r2SCAN meta-GGA predicts that monoclinic Mg2IrGe2 in #12 has an Ir 5d orbital occupancy per atom of 8.4, an EF-referenced center of mass of the occupied Ir 5d partial DOS of -3.04 eV, a Ge 4s orbital occupancy per atom of 1.6, an EF-referenced center of mass of the occupied Ge 4s partial DOS of -9.02 eV, a Ge 4p orbital occupancy per atom of 3.3 and an EF-referenced center of mass of the occupied Ge 4p partial DOS of -3.56 eV.

r2SCAN meta-GGA predicts that orthorhombic ScMg3Ag2 in #26 has a Sc 3d orbital occupancy per atom of 2.0, an EF-referenced center of mass of the occupied Sc 3d partial DOS of -1.33 eV, an Ag 4d orbital occupancy per atom of 9.8 and an EF-referenced center of mass of the occupied Ag 4d partial DOS of -5.39 eV.

r2SCAN+U predicts that monoclinic Rb4U3Si4O17 in #12 has a Rb 4p orbital occupancy per atom of 6.0, a mean energy of the filled rubidium 4p states measured from the valence band edge of -11.47 eV, a U 6d orbital occupancy per atom of 1.5, a mean energy of the filled uranium 6d states measured from the valence band edge of -5.34 eV, a U 5f orbital occupancy per atom of 2.6 and a mean energy of the filled uranium 5f states measured from the valence band edge of -2.37 eV.

r2SCAN meta-GGA gives Ba3Co4Si16 in I4/mmm a Ba 5p orbital occupancy per atom of 5.9, an EF-referenced center of mass of the occupied Ba 5p partial DOS of -13.05 eV, a Co 3d orbital occupancy per atom of 8.1, an EF-referenced center of mass of the occupied Co 3d partial DOS of -1.99 eV, a Si 3p orbital occupancy per atom of 2.8 and an EF-referenced center of mass of the occupied Si 3p partial DOS of -3.80 eV.

r2SCAN meta-GGA gives orthorhombic CuInHfTe2S in #63 a Te 5s orbital occupancy per atom of 1.7, a mean energy of the filled tellurium 5s states measured from the valence band edge of -11.46 eV, a Te 5p orbital occupancy per atom of 4.4, a mean energy of the filled tellurium 5p states measured from the valence band edge of -2.94 eV, a S 3p orbital occupancy per atom of 4.8 and a mean energy of the filled sulfur 3p states measured from the valence band edge of -4.29 eV.

r2SCAN+rVV10 predicts that monoclinic C8H7BrO2 in #4 has a C 2p orbital occupancy per atom of 2.7, a mean energy of the filled carbon 2p states measured from the valence band edge of -4.67 eV, a H 1s orbital occupancy per atom of 0.6, a mean energy of the filled hydrogen 1s states measured from the valence band edge of -5.49 eV, an O 2p orbital occupancy per atom of 4.6 and a mean energy of the filled oxygen 2p states measured from the valence band edge of -3.45 eV.

r2SCAN meta-GGA gives orthorhombic YNiCu2Ga in #44 an Y 4d orbital occupancy per atom of 2.1, an EF-referenced center of mass of the occupied Y 4d partial DOS of -2.51 eV, a Ni 3d orbital occupancy per atom of 8.9, an EF-referenced center of mass of the occupied Ni 3d partial DOS of -1.86 eV, a Cu 3d orbital occupancy per atom of 9.7 and an EF-referenced center of mass of the occupied Cu 3d partial DOS of -3.30 eV.

r2SCAN meta-GGA gives tetragonal Ba2Pt3ZnSn4 in #115 a Ba 5p orbital occupancy per atom of 6.0, an EF-referenced center of mass of the occupied Ba 5p partial DOS of -13.39 eV, a Pt 5d orbital occupancy per atom of 9.2, an EF-referenced center of mass of the occupied Pt 5d partial DOS of -3.23 eV, a Zn 3d orbital occupancy per atom of 10 and an EF-referenced center of mass of the occupied Zn 3d partial DOS of -7.50 eV.

r2SCAN meta-GGA predicts that YMgPd2In4 in Amm2 has an Y 4d orbital occupancy per atom of 2.0, an EF-referenced center of mass of the occupied Y 4d partial DOS of -2.43 eV, a Pd 4d orbital occupancy per atom of 9.3, an EF-referenced center of mass of the occupied Pd 4d partial DOS of -3.47 eV, an In 5s orbital occupancy per atom of 1.1 and an EF-referenced center of mass of the occupied In 5s partial DOS of -5.99 eV.

r2SCAN meta-GGA gives trigonal KLaFe(CN)6 in #163 a K 3p orbital occupancy per atom of 6.0, a mean energy of the filled potassium 3p states measured from the valence band edge of -12.34 eV, a La 5d orbital occupancy per atom of 1.1, a mean energy of the filled lanthanum 5d states measured from the valence band edge of -4.39 eV, a La 4f orbital occupancy per atom of 0.2 and a mean energy of the filled lanthanum 4f states measured from the valence band edge of -3.15 eV.

r2SCAN meta-GGA predicts that tetragonal Y2MgZrO in #123 has an Y 4d orbital occupancy per atom of 2.2, an EF-referenced center of mass of the occupied Y 4d partial DOS of -1.51 eV, a Zr 4d orbital occupancy per atom of 3.0, an EF-referenced center of mass of the occupied Zr 4d partial DOS of -1.39 eV, an O 2p orbital occupancy per atom of 4.9 and an EF-referenced center of mass of the occupied O 2p partial DOS of -6.53 eV.

r2SCAN meta-GGA predicts that cubic TbRuGa3 in #221 has a Tb 5d orbital occupancy per atom of 2.4, an EF-referenced center of mass of the occupied Tb 5d partial DOS of -2.69 eV, a Ru 4d orbital occupancy per atom of 7.4, an EF-referenced center of mass of the occupied Ru 4d partial DOS of -2.06 eV, a Ga 4s orbital occupancy per atom of 1.0 and an EF-referenced center of mass of the occupied Ga 4s partial DOS of -6.59 eV.